DFT results

When InCu$_{2}$La$_{2}$ (201) (P4/mbm) is calculated with DFT (r2SCAN), the surface energy per unit area is 0.9 J m-2.

We ran DFT (r2SCAN) on the (100) surface of PdSi64 (P-43m) and found that its surface energy per unit area is 1.5 J m-2.

We ran HSEsol on CdRb$_{3}$I$_{5}$ (I4/mcm) and found that its cell volume per atom is 43 Å³ per atom.

When Sr2SiO4 (orthorhombic, Pnma) is measured, the density is 4.5 g/cm³ (298 K). When monoclinic Sr$_{2}$SiO$_{4}$ is calculated with r²SCAN+rVV10, the density ρ is 4.60 g cm⁻³, the energy relative to the most stable decomposition products is -64 meV/atom and the cohesive energy E$_{c}$ is 6.23 eV per atom.

When SnHfS$_{3}$ (Pnma) (start: r²SCAN) is calculated with G0W0 from r²SCAN, the minimum direct gap from r²SCAN-based G₀W₀ is 1.70 eV and the energy of the minimum direct gap above E$_{g}$ in r²SCAN-based G₀W₀ is 0.01 eV.

We ran DFT (r2SCAN) on one-dimensional long-period superstructure Cu$_{3}$Pd (100) (P4/mmm) and found that its surface energy per unit area is 1.8 J m-2.

We ran r²SCAN+rVV10 on TiPb$_{9}$O$_{11}$ (110) (P4) and found that its surface energy per unit area is 0.7 J m-2.

We ran hybrid DFT (HSE06) on Mg$_{2}$AgKF$_{6}$ (P4/mmm) and found that its calculated energy gap is 5.3 eV.

We ran DFT (r2SCAN) on Y$_{5}$AsSe$_{4}$ (Immm) and found that its cell volume per atom is 24 Å³ per atom.

We ran r²SCAN+U on Ba3CaCr4(PO4)8 (C2) (remark: the magnetic order is undecided) and found that its magnetic moment per atom is 0.2 μ_B/atom.

When AlSc$_{2}$Si$_{2}$ (P4/mbm) (NM calculation) is calculated with r²SCAN+rVV10, the shear modulus G is 81.9 GPa and the elastic modulus is 197 GPa.

When Zr$_{3}$ScBN$_{3}$ (Pm$\bar{3}$m) is calculated with DFT (r2SCAN), the shear modulus G is 170 GPa and the elastic modulus is 407 GPa.